Computed values

## CuPt-ordered Ga₀.₅Al₀.₅As in R3m, rhombohedral, neutral arsenic vacancy (next to 3 Al and 1 Ga), 64-atom supercell, referenced to the pure elements
MACE-MPA-0 (machine-learned potential) results
defect formation enthalpy ΔH_f: 3.12 eV

## ordered Ge₁.₅Si₁.₅N₄ in C2, monoclinic, neutral silicon vacancy (site 2 of 2), cell size N_atoms = 28
DFT (PBEsol) results
calculated largest E_g near the Fermi energy: 2.075 eV
calculated HOMO-LUMO gap: 0.000 eV

## La3Mg in Pm-3m, (111) surface, 5.8 Å film
DFT (PBE) results
E_vac − E_F: 3.11 eV

## Sn₇S₂Se₅ in C2/m, monoclinic, (100)-oriented surface, 8.4 Å thick
vdW-DF results
ionization potential (IP): 4.71 eV

## Ta₂NbWC₄ in P3m1, trigonal, bismuth-for-tantalum substitution (site 2 of 2), on 1 of 8 sublattice sites
DFT (PBE) results
remark: doubtful: it includes the strain energy of another functional's geometry
energy of substitution: 7.69 eV

## CoSn₂ in I4/mcm, tetragonal
DFT (PBE) results
unit-cell edge length a: 6.377 angstrom
lattice parameter c: 5.485 angstrom
expt.: a = 6.361, c = 5.452 Å (C16 (CuAl2 type), X-ray diffraction)

## beta-PtI2 in P21/c, (001) surface, 6.7 Å film
DFT-LDA results
electron affinity χ: 5.15 eV

## MgO in Fm-3m, (001) surface, 6.3 Å film
r2SCAN meta-GGA results
surface energy σ: 1.10 J/m2
expt.: surface energy = 1.2 J/m² (rock-salt, (001) face)

## Ta2O5 in Cmmm, (110) surface, 11.1 Å film
DFT (PBE) results
ionization potential (IP): 6.51 eV

## MgCdSe2 in I-42d, (110) surface, 8.5 Å film
DFT (PBEsol) results
surface energy σ: 0.41 J/m2

## LaYO₃ in C2/m, monoclinic, (001)-oriented surface, 22.9 Å thick
DFT-LDA results
ionization potential (IP): 5.33 eV

## ordered Ga₀.₅Al₀.₅Sb in R3m, rhombohedral, zinc-for-aluminum substitution, on 1 of 7 sublattice sites
revPBE results
remark: doubtful: it includes the strain energy of another functional's geometry
energy of substitution: 0.47 eV

## TaS₂ in R3̄m, rhombohedral, 2D slab, 3-layer
PBE+D3(BJ) results
density of states within about 0.2 eV of the Fermi energy: 0.485 states/eV per atom

## CsLuS₂ in P6₃/mmc, hexagonal, (112̄0)-oriented surface, 3.9 Å thick
HSE06@PBE results
ionization potential (IP): 5.77 eV

## Ti₂Nb₂CoRu₃ in Fmmm, orthorhombic
MACE-MPA-0 (machine-learned potential) results
formation energy per atom: -0.39 eV per atom

## Sc₄AlInN₆ in Cm, monoclinic
B3LYP results
calculated band gap: 2.21 eV